Computed values

According to r2SCAN, a Hf–vacancy defect pair (Hf(Al)–V(O)) in corundum (Al₂O₃) (charge state -3) (remark: such values missed their lab check, which had only other elements) has an initial-state Al 2p BE shift vs. pristine bulk (one atom, 1.8 Å from defect center) of -3.06 eV, an initial-state Al 2p BE shift vs. pristine bulk (one atom, 2.1 Å from defect center) of -2.47 eV, an initial-state Al 2p BE shift vs. pristine bulk (one atom, 2.2 Å from defect center) of -2.60 eV and an initial-state Al 2p BE shift vs. pristine bulk (one atom, 2.9 Å from defect center) of -1.23 eV.
According to HSE06, a substitutional Sr impurity at the Ga site (Sr(Ga)) in cubic Ga₃AlP₄ (P4̄3m) (chemically ordered alloy, elemental reservoirs (Δμi = 0 for all species)) (remark: not checked against measurements) has a formation energy with the Fermi level at midgap of 1.62 eV, a preferred defect charge q with the electron chemical potential at mid-gap of -1 e, a formation energy (charge 0, Fermi level at VBM) of 2.18 eV and a formation energy (charge -1, Fermi level at VBM) of 2.76 eV.
According to r2SCAN+rVV10, the etch step (*O)SiF3 + HF(g) + MeOH(g) → *OH + CH3OH(g) + SiF4(g) (HF breaking the last Si-O back bond, with MeOH as the proton's relay; once the site has reacted with 2 HF) on amorphous SiO2 with 4.1 OH per nm² (at the Si that starts bonded to F at 1.56, F at 1.57, F at 1.57 and O at 1.60 Å, whose 1.60 Å bond breaks, 1.45 nm² cell) (remark: one patch of a glass that a learned potential made; one site of one small amorphous model; the surface is metastable, as it has a lower form) has an E_HOMO − E_vac of the slab before reaction of -8.19 eV, a lowest unoccupied orbital energy of the initial slab on the absolute vacuum scale of -1.76 eV, a highest occupied energy level of the slab relative to vacuum after the reaction step and removal of any gaseous product of -7.73 eV and a position of the slab's lowest empty electronic level after the step and loss of any gaseous product (vacuum level set to zero) of -1.67 eV.
At the r2SCAN+rVV10 + harmonic transition-state theory on rescaled rev-vdW-DF2 geometries and vibrations level, B migration toward the Al/Ru-terminated (110) face of RuAl from just beneath it (1.3 B atoms/nm², from the lowest-energy site at a depth of 2.15–4.3 Å to the lowest-energy site within 2.15 Å below the surface) (remark: not checked against measurements; the slab may have a lower magnetic state) shows a log₁₀ rate constant (s⁻¹) at 200 °C of 2.6, a log₁₀ rate constant (s⁻¹) at 300 °C of 4.4 and a log₁₀ rate constant (s⁻¹) at 400 °C of 5.7.
According to r2SCAN, an extra Mn atom in organosilicate low-k glass (SiCOH) with one methyl group bonded to each Si (charge state q = +2, lowest-energy site per supercell, averaged over supercells) (remark: the glass is a bond-switching model) has a Bader charge of Mn of 1.56 e and a total magnetization of 5 μB.
At the CCSD(T)//ωB97X-D3(BJ) level, the gas-phase dissociative electron attachment e⁻ + InH(NMe3) → In(NMe3)⁻ (as loosely held pieces) + H (remark: not checked against measurements) shows an Eth (thermochemical, 0 K) of 2.59 eV.
At the r2SCAN level, a substitutional Bi impurity at the Ga site (Bi(Ga)) in zinc blende GaAs (F4̄3m) (total spin moment of 0 μB in the +2 charge state and 1 μB in the +1 charge state) (remark: this method missed its lab check) shows a (2+/+) charge transition level above the VBM of 0.07 eV and a (2+/+) charge transition level below the CBM of 0.89 eV.
At the PBEsol ΔSCF on r2SCAN+rVV10 geometries level, an F atom (in C5H4F3O2, which has no bond to the surface; bonded to C; one of 3 alike) of reacted trifluoroacetylacetone (enol) (split into C5H4F3O2 (with no bond to the surface) and H (on N)) on β-Si3N4(0001) with 6.0 NH2 and 6.0 NH per nm² (coverage 0.67 per nm²) (remark: its lab check passed, but had no case like this; other products may be lower) shows a binding energy Eb of the fluorine 1s level with respect to the vacuum level of the surface without adsorbates (calibrated to one measured line) of 691.79 eV.
At the rev-vdW-DF2 level, atomic O adsorbed on Ru(10-15) precovered with 1.8 acac per nm² (1.69 nm² cell, acac: acetylacetonate) (remark: this method missed its lab check on clean surfaces) shows a formation energy w.r.t. H₂O(g) + H₂(g) of -1.04 eV.
According to HSE06, a W–vacancy defect pair (W(Hf)–V(O)) in m-HfO₂ (charge +1, spin 1/2, on the O site with 4 Hf at a mean 2.20 Å, about C1 symmetry, nucleus: Hf with 7 O at 2.04 to 2.23 Å, 3.38 Å from the atom with the most spin) (remark: hardly checked against measurements for such a metal; the isotropic part lacks core polarization) has a Hf-177 isotropic HFCC of 23.4 MHz and a ¹⁷⁷Hf anisotropic hyperfine parameter b (A∥ = a + 2b) of 0.64 MHz.
According to r2SCAN with HSE06 band edges, a substitutional Se impurity at the O site (Se(O)) in ceria (CeO₂) (Fm3̄m) (remark: r2SCAN misplaces the host's 4f levels; an unsure finite-size correction; the host's gap may be too narrow) has a (6+/0) charge transition level above the VBM of 1.91 eV and a (6+/0) charge transition level below the CBM of 1.71 eV.
At the LDA level, polar orthorhombic (Pca21) ZrO2 with La on 6.25% of the cation sites and compensating vacancies on 1.56% of the O sites (clamped to the polar phase's (111) plane at 0% biaxial strain, in its own lowest orientation, one quasi-random Zr30La2O63 cell) (remark: not checked against measurements) shows a shortest cell edge in the pseudocubic setting of 5.042 angstrom, an intermediate pseudocubic lattice parameter of 5.082 angstrom and a largest pseudocubic lattice parameter of 5.235 angstrom.